Computed values

compound & symmetry & case & functional & remark & result \\
\hline
CaRuO2S & P4/mmm & - & PBE & doubtful & maximum local spin moment 0.410 μB \\
MnNa2GeS4 & I-42m, no. 121 & (110) in-plane biaxial strain of -1.2% & PBEsol & - & maximum local spin moment 4.048 μB; strain energy 1.690 meV/atom; mean biaxial stress (tension positive) -0.988 GPa \\